With rev-vdW-DF2, we obtain for substitutional Pd on one Si site 4.4 Å below the Si-terminated (112) surface of tetragonal WSi₂ (remark: this method missed its lab check on pure metals) a substitutional energy of Pd at the Si site (μ_Pd and μ_Si from the pure solids) of 1.93 eV.

With rev-vdW-DF2, we obtain for Sb in place of one Ti atom 4.2 Å below the Si-terminated C49-TiSi2(021) surface (axes a < c < b) (remark: this method missed its lab check on pure metals; the real surface would probably be partly covered by its own adatoms) an energy change on replacing one titanium atom with antimony drawn from gaseous SbH₃ less 3/2 H₂, the removed atom going to solid titanium of 4.31 eV.

With BEEF-vdW on rescaled rev-vdW-DF2 geometries, we obtain for a single As-for-Zr substitution 4.3 Å under the terminating Si plane of ZrSi₂(021) (axes c < a < b) (remark: the same calculation in rev-vdW-DF2 missed its lab check on pure metals) an energy change on replacing one zirconium atom with arsenic drawn from gaseous AsH₃ less 3/2 H₂, the removed atom going to solid zirconium of 3.82 eV.

Calculations on substitutional Rh at the Co site 2.1 Å below the Al/Co-terminated CoAl(110) surface with RPBE on rescaled rev-vdW-DF2 geometries (remark: the same calculation in rev-vdW-DF2 missed its lab check on pure metals) yield a Rh_Co defect formation energy (μ_Rh from solid Rh, μ_Co from ferromagnetic bulk Co) of -0.86 eV and an energy of segregation from the corresponding site 4.1 Å deep to this site (negative if favorable) of -0.03 eV.

With BEEF-vdW on rescaled rev-vdW-DF2 geometries, we obtain for Ge substituting for one Si atom in the top layer of Si/Ti-terminated TiSi(210) (axes b < c < a) (remark: the same calculation in rev-vdW-DF2 missed its lab check on pure metals) a substitutional energy of Ge at the Si site (μ_Ge and μ_Si from the pure solids) of -0.15 eV and an energy of segregation from the corresponding site 5.0 Å deep to this site (negative if favorable) of -0.66 eV.

Calculations on substitutional V on the W site in amorphous W₄N (mean over sites) with RPBE on r2SCAN geometries (remark: not checked against measurements; a learned potential made the glass) yield a substitutional energy with respect to bulk vanadium and bulk tungsten of -0.58 eV.

Calculations on substitutional Ag on the Ta site in amorphous Ir₄₅Ta₅₅ (mean over sites) with RPBE on r2SCAN geometries (remark: not checked against measurements; a learned potential made the glass; only 2 sites gave a value) yield a substitutional energy with respect to bulk silver and bulk tantalum of 1.67 eV.

With RPBE on rescaled rev-vdW-DF2 geometries, we obtain for Zr in place of one Cu atom 1.2 Å below the Cu(110) surface (remark: the same calculation in rev-vdW-DF2 missed its lab check on pure metals) a substitutional energy of Zr at the Cu site (μ_Zr and μ_Cu from the pure solids) of 0.17 eV and an energy of segregation from the corresponding site 3.7 Å deep to this site (negative if favorable) of -0.26 eV.

With BEEF-vdW on rescaled rev-vdW-DF2 geometries, we obtain for substitutional Rh at the Ru site 4.2 Å below the Al/Ru-terminated RuAl(110) surface (remark: the same calculation in rev-vdW-DF2 missed its lab check on pure metals) a substitutional energy of Rh at the Ru site (μ_Rh and μ_Ru from the pure solids) of -0.95 eV.

Calculations on substitutional I at a site 0.3 Å below the Ru(101̄1) surface (I relaxes off the site) with BEEF-vdW on rescaled rev-vdW-DF2 geometries (remark: the same calculation in rev-vdW-DF2 missed its lab check on pure metals) yield a substitution energy of I for Ru (I referenced to gas-phase HI minus ½ H₂, Ru to solid Ru) of -1.08 eV and an energy of segregation from the corresponding site 4.4 Å deep to this site (negative if favorable) of -4.67 eV.

Calculations on substitutional Ag at the Ti site 5.1 Å below the Si/Ti-terminated Ti₅Si₃(0001) surface with RPBE on rescaled rev-vdW-DF2 geometries (remark: the same calculation in rev-vdW-DF2 missed its lab check on pure metals; not fully relaxed) yield a substitutional energy of Ag at the Ti site (μ_Ag and μ_Ti from the pure solids) of 1.85 eV.

With rev-vdW-DF2, we obtain for one Al_N substitutional defect at 2.1 Å depth under the TiN(100) surface (remark: this method missed its lab check on pure metals; metastable, as a structure with a displaced host atom lies over 1 eV lower) an Al-for-N substitution energy vs. solid Al (Al source) and NH₃(g) less 3/2 H₂ (N sink) of 7.63 eV.

With r2SCAN+rVV10 on rescaled rev-vdW-DF2 geometries, we obtain for H-doped ferromagnetic Ni(111) (one Ni site substituted, 4.0 Å below the surface) (H sits at the side of the vacancy, whose formation is included) (remark: the same calculation in rev-vdW-DF2 missed its lab check on pure metals) a substitution energy E_sub, H on Ni site, μ_H = ½ μ(H₂, gas), μ_Ni = μ(ferromagnetic bulk Ni) of 1.48 eV.

Calculations on Zn_Mo defect at a depth of 4.6 Å in Mo/Si-terminated tetragonal MoSi₂(110) with BEEF-vdW on rescaled rev-vdW-DF2 geometries (remark: the same calculation in rev-vdW-DF2 missed its lab check on pure metals) yield a substitutional energy of Zn at the Mo site (μ_Zn and μ_Mo from the pure solids) of 3.80 eV.

Calculations on the Mg_Al defect in the topmost plane of the Al-terminated (100) surface of NiAl with BEEF-vdW on rescaled rev-vdW-DF2 geometries (remark: the same calculation in rev-vdW-DF2 missed its lab check on pure metals; the clean slab may be magnetic) yield a substitutional energy of Mg at the Al site (μ_Mg and μ_Al from the pure solids) of -0.31 eV.

With BEEF-vdW on rescaled rev-vdW-DF2 geometries, we obtain for In in place of one Mo atom 5.2 Å below the Mo(111) surface (remark: the same calculation in rev-vdW-DF2 missed its lab check on pure metals) an energy change on replacing one molybdenum atom with indium drawn from gaseous InH₃ less 3/2 H₂, the removed atom going to solid molybdenum of -0.49 eV.

Calculations on Nb substituting for one Si atom in the top layer of the Ni/Si-terminated NiSi(010) surface (axes b < a < c) with BEEF-vdW on rescaled rev-vdW-DF2 geometries (remark: the same calculation in rev-vdW-DF2 missed its lab check on pure metals) yield a substitutional energy of Nb at the Si site (μ_Nb and μ_Si from the pure solids) of 1.12 eV and an energy of segregation from the corresponding site 5.0 Å deep to this site (negative if favorable) of -0.74 eV.

Calculations on Pd on W's site in amorphous Ni55W45 (mean over sites) with PBEsol on r2SCAN geometries (remark: not checked against measurements; a learned potential made the glass; only 1 site gave a value) yield a substitutional energy with respect to bulk palladium and bulk tungsten of 0.22 eV.

Calculations on substitutional Ir on the Rh site 0.8 Å below the Si-terminated (011) surface of MnP-type RhSi (axes b < a < c) with r2SCAN+rVV10 on rescaled rev-vdW-DF2 geometries (remark: the same calculation in rev-vdW-DF2 missed its lab check on pure metals) yield a substitutional energy of Ir at the Rh site (μ_Ir and μ_Rh from the pure solids) of 0.21 eV and an energy of segregation from the corresponding site 3.3 Å deep to this site (negative if favorable) of 0.01 eV.

Calculations on substitutional Nb at the Al site 2.2 Å below the Al/Rh-terminated RhAl(110) surface with r2SCAN+rVV10 on rescaled rev-vdW-DF2 geometries (remark: the same calculation in rev-vdW-DF2 missed its lab check on pure metals) yield a substitutional energy of Nb at the Al site (μ_Nb and μ_Al from the pure solids) of 1.41 eV and an energy of segregation from the corresponding site 4.3 Å deep to this site (negative if favorable) of -0.54 eV.

With RPBE on rescaled rev-vdW-DF2 geometries, we obtain for substitutional Zr at the Co site 3.8 Å below the Co/Si-terminated CoSi₂(110) surface (Zr relaxes off the site) (remark: the same calculation in rev-vdW-DF2 missed its lab check on pure metals) a Zr_Co defect formation energy (μ_Zr from solid Zr, μ_Co from ferromagnetic bulk Co) of 1.98 eV.

With BEEF-vdW on rescaled rev-vdW-DF2 geometries, we obtain for a single Sc-for-Ti substitution 4.0 Å under the terminating Al plane of Al₃Ti(110) (remark: the same calculation in rev-vdW-DF2 missed its lab check on pure metals) a substitutional energy of Sc at the Ti site (μ_Sc and μ_Ti from the pure solids) of 0.21 eV.

With r2SCAN meta-GGA, we obtain for substitutional Y on the Ru site in amorphous Ru₈₀P₂₀ (mean over sites) (remark: not checked against measurements; a learned potential made the glass) a substitutional energy with respect to bulk yttrium and bulk ruthenium of -0.65 eV.

Calculations on stepped Rh(211) with one top-plane Rh atom replaced by Sc with rev-vdW-DF2 (remark: this method missed its lab check on pure metals) yield a substitutional energy of Sc at the Rh site (μ_Sc and μ_Rh from the pure solids) of -2.86 eV and an energy of segregation from the corresponding site 4.5 Å deep to this site (negative if favorable) of -0.97 eV.